ordered W0.5Mo0.5Co3 (P-6m2, hexagonal)
functional: r2SCAN meta-GGA
cell volume per atom: 11 Å^3/atom

AsTe2 (C2/m, monoclinic)
functional: vdW-DF
hole conductivity effective mass (directional harmonic mean): 0.237 m0

Cs2CaMn2Te4 (C2/m)
functional: PET-OMat-S (machine-learned potential)
cell volume per atom: 38 Å^3/atom

TiMo5NiPt (Pmm2, orthorhombic)
functional: DFT (PBEsol)
E_f: -0.1 eV per atom